Calculations on the band of the bend of CH bonded to two C and Ru (mixed with the Si-O stretch of OH bonded to Ru and Si; the 5th highest in wavenumber of 5 such; 6 modes per cell) at the reacting site before the step O-Ru(C5H5)* + H2O + H2O → O-Ru(OH)* + CpH + H2O (earlier: RuCp2 binds at O-H and loses Cp as CpH) on Q³ α-cristobalite SiO2(101) surface (4.9 SiOH nm⁻²) (cell area 1.6 nm²) with r²SCAN+rVV10 (remark: such values missed their lab check in r2SCAN+rVV10) yield a harmonic wavenumber (intensity-weighted mean) of 844 cm-1 and a harmonic wavenumber with D in place of H of 655 cm-1.

Calculations on the band of the bend of OH bonded to two Hf (mixed with the symmetric Hf-O stretch of O bonded to two Hf; the 5th highest in wavenumber of 5 such; one mode per cell) at the reacting site after the step O-H* + (O)2HfCl2* → (O)3HfCl* + HCl (earlier: HfCl4 binds at O-H and loses Cl as HCl, then the grafted group loses Cl as HCl to another O-H; one surface proton had also moved) on hydroxylated monoclinic HfO2(001), with 7.6 bridging OH per nm² (1.1 nm² cell) with GGA-PBEsol (remark: such values missed their lab check in r2SCAN+rVV10; the product may have lower forms; less sure, as it couples to atoms that were held) yield a harmonic wavenumber of 668 cm-1.

Calculations on the band of the wag of CH2 bonded to two C (mixed with the bend of CH bonded to two C and Ru; C-C stretch of CH bonded to two C and Ru; one mode per cell) at the reacting site after the step N-H* + Ru(EtCp)(dmpd) → N-Ru(EtCp)* + Hdmpd (dmpd = 2,4-dimethylpentadienyl) on β-Si3N4(0001) with 6.0 NH2 and 6.0 NH per nm² (1.5 nm² cell) with GGA-PBEsol (remark: such values missed their lab check in r2SCAN+rVV10; the product may have lower forms) yield a harmonic wavenumber of 1291 cm-1.

Calculations on the band of the antisymmetric Si-C stretch of CH3 bonded to Si (mixed with the rock of CH3 bonded to Si; 2 modes per cell) at the reacting site after the step SiMe3(NMe2) → SiMe3* + NMe2* on bare Si(100), with buckled dimers (p(2×2)) (1.2 nm² cell) with r²SCAN+rVV10 (remark: the product may have lower forms) yield a harmonic wavenumber (intensity-weighted mean) of 689 cm-1 and a harmonic wavenumber with D in place of H of 543 cm-1.

Calculations on the band of the antisymmetric Mo-O stretch of O bonded to three Mo and Si (the lower in wavenumber of 2 such; one mode per cell) at the reacting site after the step SiMe3(NMe2) → SiMe3* + NMe2* on half a monolayer of O in threefold-hollow sites on Mo(110), 2×1 (cell area 1.1 nm²) with rev-vdW-DF2 (remark: such values missed their lab check in r2SCAN+rVV10; the product may have lower forms) yield a harmonic wavenumber of 357 cm-1.

With HSE06 at r²SCAN's lattice, we obtain for the B-Al pair (B_Ga–Al_Ga) in GaN (charge +1, Cs symmetry, local vibrational mode: the highest of 10 found about its light atoms) (remark: further local modes may be missing) a harmonic wavenumber of 945 cm-1.